According to r²SCAN, the (123̄2) surface of B₁₃C₂ (R3̄m, rhombohedral) has a surface formation energy of 2.95 J m-2.
At the r2SCAN+rVV10 level, the (101) surface of Be₈S₃Se₇Zn₂ (P1, triclinic) shows a surface formation energy of 0.66 J m-2.
According to r²SCAN, the (325̄1) surface of Ag₆Pd₁₂Tl (R3̄, rhombohedral) has a surface formation energy of 1.26 J m-2.
According to r2SCAN+rVV10, the (102) surface of Rb2Cd2BrCl5 (Pmc21) has a surface formation energy of 0.37 J m-2.